Calculated properties

Q: What does r2SCAN meta-GGA give for LuPdIn in P-62m (r2SCAN lattice parameters and atomic positions)?
A: The mean Fermi velocity is 5.25 ×10⁵ m/s.

Task: estimate the DFT (PBEsol) result for LaIrIn2 in Cmcm (geometry optimized at the r²SCAN level, axis convention a < c < b).
Answer: mean Fermi velocity 5.23 ×10⁵ m/s

Task: estimate the DFT (PBEsol) result for ScCuSi in Pnma (r²SCAN geometry, b < a < c setting).
Answer: mean Fermi velocity 3.05 ×10⁵ m/s

Q: What does r2SCAN+SOC give for BaZn2Sn2 in P4/nmm (r2SCAN structure)?
A: The mean Fermi velocity is 10.1 ×10⁵ m/s.